First-principles data

[r²SCAN+D3(BJ)] Au2SnTe4Zn (No. 82) (remark: doubtful: it includes the strain energy of another functional's geometry): enthalpy of formation = -0.18 eV atom⁻¹
[r2SCAN] Ca3Li2Zn2P4 (P-3m1): enthalpy of formation = -1.01 eV atom⁻¹